DFT results

monoclinic GaInO4Zn (P2/m, #10), defect pair of Li incorporated on the Zn sublattice and Hf incorporated on the In sublattice, Ga and Zn ordered in rows, charge 0, on the In site with 6 O at 2.17 to 2.23 Å, atom: Li with 5 O at 1.97 to 2.28 Å, part of the defect by HSE06 ΔSCF on r2SCAN geometries (remark: such values missed their lab check, which had only other elements) -> Li 1s core-level shift with respect to Li_Zn in the -1 charge state 0.42 eV
monoclinic O2Zr, defect pair of a H interstitial defect and Hf incorporated on the Zr sublattice, charge +1, C1 symmetry, local vibrational mode: the highest of 2, mainly a stretch of O-H by r2SCAN meta-GGA -> mode kinetic energy fraction on the defect H 0.94, squared amplitude of the normalised mass-weighted eigenvector on one O atom at a distance of 0.98 Å from the defect H 0.06
(2×1) reconstruction of clean Si(001), band of the Ge-Si stretch of SiH2 bonded to C and Ge (one mode per cell) at the reacting site after the step SiH3CH3(g) → SiH2CH3* + H* (at neighbouring atoms of two dimers in one row (bare Ge and bare Ge)), slab model with a cell area of 2.4 nm² by rev-vdW-DF2 (remark: the product may have lower forms) -> ω_harm 337 1/cm
MoS2/WS2/WS2 trilayer with AbA CaC AbA stacking (bottom to top), stacking written from the bottom layer up, anion sites capitalized, lattice mismatch fully accommodated by strain by r2SCAN+rVV10 (remark: not checked against measurements) -> lattice const. 3.173 Å, biaxial strain ε applied to the MoS2 layer 0.05 %, biaxial strain ε applied to the WS2 layer -0.02 %, layer-layer binding energy per vdW interface 21.97 meV/Å², electrostatic potential of the top vacuum region relative to the bottom one 32.9 mV, out-of-plane polarization P_2D (positive upward) 0.291 pC/m
electron ionization of gaseous BH2(NH3) with neutral loss of BH2 to leave NH3⁺ and 2 free electrons by r2SCAN-D4//ωB97X-D3(BJ) (remark: not checked against measurements) -> Eth (thermochemical, 0 K) 11.35 eV
amorphous 3:1:1 indium-gallium-zinc oxide, O atom (bonded to 1 In and 2 Zn at 1.91 to 2.10 Å), defect-free quenched configuration #3 by LAK on r2SCAN geometries (remark: such values missed their lab check; a learned potential made the glass) -> ¹⁷O C_Q 4.69 MHz
3C-SiC (F-43m), P on Si's site, charge +1, no free-carrier scattering by HSE06 (partly with r2SCAN force constants) + T-matrix and Boltzmann transport (remark: the same calculation in r2SCAN missed its lab check on dopants that give free carriers; the defect's scattering is probably a little low) -> phonon thermal conductivity at 300 K and a defect density of 1 × 10¹⁷ cm⁻³ 541 W/mK, κ_lat(300 K) at a defect concentration of 1×10¹⁸ cm⁻³ 541 W/mK, phonon thermal conductivity at 300 K and a defect density of 1 × 10¹⁹ cm⁻³ 538 W/mK, lattice thermal conductivity at 300 K for a defect concentration of 1 × 10²⁰ cm⁻³ 513 W/mK, kL (300 K, defect conc. 1e21 cm⁻³) 393 W/mK
H interstitial in amorphous In-Ga-O (In:Ga = 3:1), N = 180 atoms, sample 7 by r2SCAN meta-GGA (remark: a learned potential made the glass; not checked against measurements; the RPA puts such levels lower in energy) -> conduction band minimum minus the (+1/-1) transition level from the lowest formation energy over sites in each charge state (only the hydride included for -1) -1.28 eV
In2O3 in the amorphous state, O atom (bonded to 3 In; 3.96 Å from the defect) at interstitial H (charge -1; as a hydroxyl; nearest metals In at 2.3 Å, In at 2.6 Å, In at 2.7 Å, In at 2.8 Å and In at 3.0 Å) by LAK on r2SCAN geometries (remark: such values missed their lab check; a learned potential made the glass; it may ionize in a larger cell; metals trap two of the electrons, and in HSE06 such forms are almost never as stable as charge +1; includes a lasting rearrangement of the glass) -> ¹⁷O C_Q -2.95 MHz
reaction Ni(Cp)* → Ni* + (Cp)* on Ni(111) by rev-vdW-DF2 (remark: this method puts whole depositions too far uphill) -> reaction energy relative to isolated adsorbed species, without coadsorbate interactions 0.13 eV
trigonal LiNbO3, C interstitial defect by r2SCAN meta-GGA (remark: this charge state isn't settled) -> Q_Bader(C), q = +4 2.33 e, Q_Bader(C), q = +3 2.31 e, Q_Bader(C), q = +2 1.30 e, Q_Bader(C), q = 0 0.37 e
H3O⁺-assisted cleavage of the Si–O bond by H3PO4 in water for the SiF3-OSi(OH)3 cluster model of SiO2, 3 additional explicit water molecules, 1 M preassociated etchant, associative pathway by ωB97M-V/SMD//B3LYP-D4 (remark: this method missed its lab check; in ωB97M-V/SMD it lies below a neighboring minimum, so is no barrier from that side) -> Gibbs energy of activation for TS1 measured from the separated reactants (Si-O formation and H transfer, 25 °C) 20.7 kJ mol⁻¹, Gibbs energy of the Si–O bond-forming transition state (TS2) at 25 °C measured from the reactants at infinite separation 35.8 kJ mol⁻¹